First-principles data

Calculations on Al2Lu4O9 in P21/c with r2SCAN yield an electron effective mass for density of states calculations of 0.42 m_e, a hole density-of-states effective mass of 14.25 m_e, a minimum energy separation to the next conduction band for states near the CBM of 1.11 eV, a lightest principal electron mass of 0.41 m_e, an effective electron mass m_n* in the direction of largest mass of 0.44 m_e and an energy of the lowest opposite-spin conduction state above the conduction band minimum of 0.00 eV.
Calculations on Sr2YNbO6 in P21/c with an optimally tuned hybrid (PBE-based, with a spin-orbit correction) yield a calculated E_g^dir − E_g (optimally tuned hybrid) of 0.03 eV.
With HSE06, we obtain for Cd2Mg2TeSe3 in C2 a calculated minimum direct energy gap of 2.38 eV.
Calculations on the (01-15) surface plane of Ge3Te4 in R-3m with r2SCAN+D4 yield a specific surface energy of 0.30 J/m².
Calculations on Y2MgN in Cmcm with r2SCAN yield a ρ_calc of 4.21 g/cm3, an E_hull (compound itself excluded from the hull) of 78 meV atom⁻¹, an atomization energy per atom of 4.65 eV atom⁻¹ and a N(E_F) of 0.59 per eV per atom.
Calculations on Ga8SbP7 in F-43m with r2SCAN yield a formation energy from the elements of -0.45 eV atom⁻¹.
With HSEsol, we obtain for Bi2Ba5O2 in P4/mmm a magnetic moment of 0.00 μB/atom.
With r2SCAN, we obtain for InCu4Ca in F-43m a ρ_calc of 7.33 g/cm3, an E_hull (compound itself excluded from the hull) of 20 meV atom⁻¹, an atomization energy per atom of 3.53 eV atom⁻¹ and a N(E_F) of 0.45 per eV per atom.
Calculations on CaLiSb in Pnma with r2SCAN yield a r2SCAN electron-phonon coupling constant λ at a doping of 0.05 electrons per atom of 0.13, a logarithmic average phonon frequency ω_log at a doping of 0.05 electrons per atom in r2SCAN of 17.7 meV, a superconducting T_c from an anisotropic r2SCAN calculation with 0.05 extra electrons/atom of 0.0 K and a r2SCAN superconducting transition temperature at a doping of 0.05 electrons per atom of 0.0 K.
With r2SCAN, we obtain for USc2O6 in P-31m a ρ_calc of 6.26 g/cm3, an E_hull (compound itself excluded from the hull) of 64 meV atom⁻¹ and an atomization energy per atom of 6.95 eV atom⁻¹.
Calculations on NpNa2Se3 in C2/m (gap: HSE06, wavelength: 248, thickness: 500) with r2SCAN+rVV10 with independent particles and HSE06's gap, at long wavelengths yield a n(0) (IPA) of 2.37 and a long-wavelength birefringence in the independent-particle approximation of 0.160.
With harmonic phonons in HSE06 (as a correction to r2SCAN's), we obtain for double perovskite WMgLaNaO6 in C2/m a HSE06 highest zone-center phonon frequency without the non-analytical correction of 896 cm^-1, a largest imaginary phonon frequency (HSE06, given as negative, 0 if none) of -53 cm^-1, a lowest ω_opt(Γ) from HSE06 (< 0 if imaginary) of -53 cm^-1, a minimum phonon frequency over cell-doubling q-points from HSE06 (negative values denote imaginary frequencies) of -41 cm^-1 and a highest HSE06 phonon frequency of 922 cm^-1.
With Boltzmann equation in the hybrid HSE06, with Mg's mass set to 65.4, we obtain for MgSnN2 in Pna21 (temperature: 300, grain: 20, mass of: Mg, mass: 65.4) a HSE06 Boltzmann-transport mean phonon thermal conductivity at room temperature with mass substitution on one element of 51.00 W/(m K), a lattice thermal conductivity along the most conductive direction at room temperature from the Boltzmann transport equation (HSE06, atomic mass of one element changed) of 56.05 W/(m K), a smallest eigenvalue of κ_lat (HSE06, phonon BTE, T = 300 K, one element's mass altered) of 46.17 W/(m K), a lattice thermal conductivity anisotropy ratio κ_max/κ_min at room temperature (BTE, HSE06, one element's mass changed) of 1.21, an isotopically pure κ_lat at room temperature (orientational average, phonon BTE, HSE06, mass substitution on one element) of 61.76 W/(m K) and an average fractional linewidth Γ/ω at room temperature from the HSE06 phonon BTE with a fictitious mass for one atomic species of 0.41 %.
Calculations on NdAl2Ge2 in P-3m1 with vdW-DF-cx yield a ρ_calc of 5.32 g/cm3, an E_hull (compound itself excluded from the hull) of -8 meV atom⁻¹ and a N(E_F) of 0.33 per eV per atom.
Calculations on the (211) surface of PbPr2Se4 in I-42d with r2SCAN+rVV10 yield a specific surface energy of 0.73 J/m².
Calculations on CuDyBaTe3 in Cmcm with r2SCAN (remark: 4f levels left out) yield a calculated energy gap of 0.79 eV.
With r2SCANh, we obtain for LuCuTe2 in P3m1 a magnetic moment of 0.00 μB/atom.
Calculations on Zn3Pm in P63/mmc with r2SCAN yield a B_0 of 71 GPa.
Calculations on Ga2Ca3Ge4O14 in P321 with r2SCAN yield a magnetic moment of 0.00 μB/atom.
With linear response in r2SCAN, we obtain for GaZnNi in P63/mmc an electron-phonon mass enhancement parameter λ at the r2SCAN level of 0.32.
Calculations on Ba3Ag3Au2 in Cmcm with r2SCAN, intrinsic part, bands filled at 300 K yield a r2SCAN spin Hall conductivity with spin polarization parallel to the spin current of 69 ħ/e S/cm and a σ_SH (r2SCAN) of 243 ħ/e S/cm.
Calculations on IrRhTb2 in Fm-3m with r2SCAN yield a B_0 of 131 GPa.
With G0W0 with spin-orbit coupling, we obtain for SnHgAg2Te3S in Cm a calculated energy gap of 0.29 eV.
Calculations on the (110) surface plane of HgZr3 in Pm-3n with r2SCAN yield a specific surface energy of 1.98 J/m².